Calculated properties

Crystal	Symmetry	System	Method	Remark	Electron effective mass [m_e]
HfSnO3	R-3, No. 148	-	r2SCAN+rVV10	-	0.98
Y2BiSb3O8Br2	I4mm	-	r2SCAN	-	0.27
Fe4SbAs3S4	P1, No. 1	-	PBE	doubtful	3.01
AgLiS	I4/mmm, No. 139	-	PBEsol	-	0.35
ordered CsAuI1.5Br1.5	Fmm2, No. 42	-	PBE+D3(BJ)	-	0.21
BiSbTeSe2	R3m, No. 160	-	PBE+D3(BJ)	-	0.18
ordered Mg0.25Zn0.75O	Pm, No. 6	-	mBJ	-	0.37
VAlC2	P6_3mc, No. 186	-	PBEsol	-	0.62
NaK3TeSO8	P3m1, No. 156	-	PBEsol	-	0.73
ordered BTa0.5Nb0.5O4	I-4m2, No. 119	-	PBEsol	doubtful	4.19
ordered K0.5Na0.5Li3PbO4	P1, No. 1	-	r2SCAN	-	0.47
MgZnAl4S8	F-43m	-	PBE	-	0.42
BiSbTe3	R3m, No. 160	nanosheet, 3 ML	LDA	-	0.08
BiScO2Se	Cmcm, No. 63	-	rev-vdW-DF2	-	0.52
ordered CsAgI1.5Cl1.5	Fmm2, No. 42	-	PBEsol	doubtful: the gap is so narrow that the bands may be inverted	0.23
MgGeCS	Pmm2, No. 25	-	r2SCAN	-	0.38
Sn3SSe5	Cm, No. 8	-	LDA	-	0.31
In2AlGaTe4	P3m1	-	rSCAN	-	0.29
AlIn5WO12	P1	-	PBEsol	-	0.26
LaBiScAlO6	I-4	-	PBEsol	-	0.37
ordered In0.5GaAl0.5O3	R3, No. 146	-	vdW-DF-cx	-	0.24
ordered Sn0.5Ge0.5F2	C222_1, No. 20	-	PBEsol	-	0.79
W3S4Se2	Cm	-	PBE+D3(BJ)	-	0.53
TiZrHfGeO8	P2, No. 3	-	PBE	doubtful	1.37